Computed values

gaseous Mg(OEt)2, name: diethoxomagnesium by G0W0@ωB97X-D3(BJ)//ωB97X-D3(BJ) (remark: not checked against measurements) => binding energy of occupied level 2 (counted from the highest, with levels of like energy grouped) 13.0 eV, binding energy of occupied level 3 (counted from the highest, with levels of like energy grouped) 13.2 eV, binding energy of occupied level 4 (counted from the highest, with levels of like energy grouped) 14.0 eV, binding energy of occupied level 5 (counted from the highest, with levels of like energy grouped) 15.3 eV, binding energy of occupied level 6 (counted from the highest, with levels of like energy grouped) 15.5 eV, binding energy of occupied level 7 (counted from the highest, with levels of like energy grouped) 15.7 eV
gaseous GaMe3(CO), name: carbonyltrimethylgallium by G0W0@ωB97X-D3(BJ)//ωB97X-D3(BJ) (remark: not checked against measurements) => binding energy of occupied level 2 (counted from the highest, with levels of like energy grouped) 12.7 eV, binding energy of occupied level 3 (counted from the highest, with levels of like energy grouped) 13.4 eV, binding energy of occupied level 4 (counted from the highest, with levels of like energy grouped) 13.7 eV, binding energy of occupied level 5 (counted from the highest, with levels of like energy grouped) 15.7 eV, binding energy of occupied level 6 (counted from the highest, with levels of like energy grouped) 17.6 eV, binding energy of occupied level 7 (counted from the highest, with levels of like energy grouped) 20.5 eV